Computed values

Calculations on S5Sn3Te (space group P31m, no. 157) with mBEEF (remark: doubtful: it includes the strain energy of another functional's geometry) yield a formation energy of -0.31 eV/atom.
With PET-OMat-S (machine-learned potential), we obtain for Na2PtS2 (space group Cmc21) a formation energy of -0.88 eV/atom.
Calculations on C2GeSbTi4 (space group P-6m2, no. 187) with LAK (remark: doubtful: it includes the strain energy of another functional's geometry) yield a formation energy of -0.71 eV/atom.
Calculations on AlCMoTa (space group P6_3mc, no. 186) with HSE yield a formation energy of -0.42 eV/atom.
Calculations on Pd2PtV (space group P4/mmm, no. 123) with MACE-MPA-0 (machine-learned potential) yield a formation energy of -0.31 eV/atom.
Calculations on Mg8SnGe3 (space group Pm-3m) with GGA-PBEsol yield a formation energy of -0.26 eV/atom.
Calculations on BaMnO6W (space group P312, no. 149) with r²SCAN yield a formation energy of -2.55 eV/atom.
With HSE, we obtain for CaGeZn3 (space group P4mm, no. 99) a formation energy of -0.28 eV/atom.
Calculations on Cs4Sb2Zn (space group R-3m, no. 166) with r²SCAN yield a formation energy of -0.59 eV/atom.
With vdW-DF, we obtain for InLaTe2 (space group R3m, no. 160) a formation energy of -1.17 eV/atom.
With OFR2, we obtain for PbRh4Si3Sr4 (space group I4mm, no. 107) (remark: doubtful: it includes the strain energy of another functional's geometry) a formation energy of -0.67 eV/atom.
Calculations on MgCd4Te5 (space group R3m) with r²SCAN yield a formation energy of -0.67 eV/atom.